DFT results

[LAK ΔSCF on r2SCAN geometries] TiN(001)/a-Al2O3/TiN(001) stack with 5.2 extra O atoms per nm², O atom (bonded to 3 Al at 1.89 to 2.05 Å and 1 Ti at 2.21 Å; 2.3 Å from the defect's centre; 2.1 Å into the amorphous Al2O3 from the electrode's outer plane) at an O vacancy (3.9 Å into the amorphous Al2O3 from the electrode's outer plane) in a stack (remark: atoms' shifts narrowly missed their lab check; one small model of the interface; the stack has a lower, rebuilt form; the oxide's binding energies are probably too high): XPS binding energy of O 1s with respect to the Fermi level, calibrated to a single experimental line = 530.66 eV